First-principles data

compound, space group, theory, result
V2BeO6, #5, r2SCAN+rVV10, largest Brillouin figure n⁷p²/ρv 1566.2 10⁻⁹ m² s/kg
Ag5PS4Cl2, #38, r2SCAN, density 4.94 g/cm³; energy above competing phases -10 meV/atom; cohesive energy 3.08 eV/atom
Ga4SeS3, #156, r2SCAN+rVV10, computed Kane energy of the transition across the least direct gap 2.50 eV
zirconium silicon sulfide (ZrSiS), #166, PBEsol with the coupling to phonons, Sommerfeld coefficient γ 3.54 mJ/(mol K²)